Computed values

cubic Ti-W-Re compound TiWRe2(1 1 1) surface in Fm-3m
functional: GGA-PBEsol
specific surface energy: 3.7 J/m2

orthorhombic Ba8Hf3Sb4O24 in Cmmm
functional: r2SCAN meta-GGA
ρ_calc: 7.32 g/cc
decomposition energy (negative if stable): 15 meV per atom
cohesive energy E_c: 5.77 eV/atom

rhombohedral KNaBa7Al12O24Te in R3m
functional: DD-r²SCANH with spin-orbit coupling
calculated VBM–CBM gap: 1.8 eV

NaNO3 in P4332
functional: r²SCAN+rVV10
ρ_calc: 1.18 g/cc
decomposition energy (negative if stable): 82 meV per atom
cohesive energy E_c: 3.86 eV/atom
measured: NaNO3 (R-3c): cohesive energy = 1795.4 kJ/mol (enthalpy of atomisation at 298.15 K); NaNO3 (nitratine, R-3c): density = 2.2 g/cm³

monoclinic NaAlO2 (sodium aluminum oxide) in Cm
functional: r2SCAN meta-GGA
ρ_calc: 2.77 g/cc
decomposition energy (negative if stable): 43 meV per atom
cohesive energy E_c: 5.36 eV/atom
measured: NaAlO2 (Pna21): density = 2.69 g/cm³

tetragonal KTl2In3Te2Se4 in I4/mcm
functional: r²SCAN+rVV10
calculated VBM–CBM gap: 1.2 eV

rhombohedral MgSi(BO3)2 in R-3
functional: r2SCAN meta-GGA
ρ_calc: 3.46 g/cc
decomposition energy (negative if stable): 60 meV per atom
cohesive energy E_c: 6.33 eV/atom

rhombohedral CdZn2O3 (cadmium zinc oxide) in R3m, substitutional Li on the Zn site
functional: a hydrogen-like model (on r²SCAN+rVV10's band mass)
remark: a hydrogen-like estimate
acceptor ionisation energy (E_A − E_V): 0.18 eV
deepest defect level measured from the nearest band edge: 0.18 eV

TaIn in P4/nmm
functional: r2SCAN meta-GGA
ρ_calc: 12.01 g/cc
cohesive energy E_c: 4.95 eV/atom
DOS at the Fermi level: 0.687 per eV per atom

monoclinic ScAl7O12 (scandium aluminum oxide) in Pc
functional: r2SCAN meta-GGA
enthalpy of formation: -3.3 eV/atom

hexagonal Ca-Pt compound CaPt in P63/mmc
functional: r2SCAN meta-GGA
modulus of rigidity: 31 GPa
elastic modulus (E): 81 GPa

orthorhombic PbNiO3 (lead nickel oxide) in Pnma
functional: HSE06 hybrid DFT
calculated VBM–CBM gap: 0.6 eV

trigonal RaHf2N3 (radium hafnium nitride) in P-3m1, no spin
functional: r2SCAN meta-GGA
cell volume per atom: 15 Å³ per atom

Ba4Ge2Te3 in F-43m, (110) surface
functional: r²SCAN+rVV10
remark: perhaps lowered by a distortion
specific surface energy: 0.5 J/m2

monoclinic Hf-W compound HfW7 in C2/m
functional: r2SCAN meta-GGA
cell volume per atom: 16 Å³ per atom

monoclinic NaCa12Sn4SbTe18 in Cm
functional: r2SCAN meta-GGA
enthalpy of formation: -1.4 eV/atom

L12 ThRh3
functional: r2SCAN meta-GGA
modulus of rigidity: 79 GPa
elastic modulus (E): 206 GPa

monoclinic CaYNiTaO6 in Pc
functional: r²SCAN+U
enthalpy of formation: -3.1 eV/atom

W2Co3Si in P63/mmc, (21-30) surface
functional: r2SCAN meta-GGA
specific surface energy: 3.0 J/m2

thorium brannerite (ThTi2O6)
functional: HSE06 hybrid DFT
calculated VBM–CBM gap: 4.7 eV

cubic Ca4Al6O12S in I-43m
functional: r2SCAN meta-GGA
cell volume per atom: 16 Å³ per atom

rhombohedral K2LiTe (potassium lithium telluride) in R3m
functional: r²SCAN+rVV10
modulus of rigidity: 5 GPa
elastic modulus (E): 13 GPa

Y3ZrN4 in Pm-3m
functional: r2SCAN meta-GGA
surface energy of the most stable facet and termination: 1.03 J/m2
work function Φ for the most stable facet and termination: 1.70 eV

Sc2NiIr in Fm-3m
functional: r2SCAN meta-GGA
ρ_calc: 8.76 g/cc
decomposition energy (negative if stable): -13 meV per atom
cohesive energy E_c: 5.77 eV/atom
DOS at the Fermi level: 0.54 per eV per atom